First-principles data

compound, space group, method, result
Tl2Se, No. 164, r²SCAN+rVV10, ρλ figure of merit along the worst transport axis 567 ×10⁻¹⁶ Ω m²
La4InGe, C2/c, r²SCAN, DOS at the Fermi level 0.80 per eV per atom
BaCo2O4, No. 59, r²SCAN+U shifted to the HSE06 gap, photon energy hν at the 1 per micron onset of direct absorption 3.99 eV; computed energy difference ΔE (absorption onset minus band gap) 0.27 eV; photon energy hν at the 10 per micron onset of direct absorption 4.21 eV; α_direct at λ = 589 nm 0.00 per μm; ideal solar cell efficiency for a 0.5 μm thick absorber with direct absorption only 0.0 %
HfGeSe4, No. 36, r²SCAN+rVV10, bulk modulus 32 GPa